Computed values

Within B3LYP-D4/C-PCM with no outer waters, [Ca(HO2)(OH)(H2O)5] dissolved in water (distorted pentagonal bipyramidal, singlet, ligand bound by 1 OH, protonated at coordinated O; ligand, in any protonation state: peroxide) is found to have an O–H bond length of the H with the most positive partial charge of 0.970 Å, a zero-point energy of 384.1 kJ mol⁻¹ and a CN of Ca of 7.
Chromium replacing gallium in zinc indium gallium oxide ZnInGaO4 in R3m, rhombohedral was studied in r2SCAN with HSE06 band edges (remark: less sure for a partly filled d or f shell; the host's gap may be too narrow; this method missed its lab check), where its (+/2+) thermodynamic transition level above the valence band edge equals 0.76 eV, its (+/2+) thermodynamic transition level below the conduction band edge equals 2.27 eV, its (0/+) thermodynamic transition level above the valence band edge equals 1.96 eV and its (0/+) thermodynamic transition level below the conduction band edge equals 1.06 eV.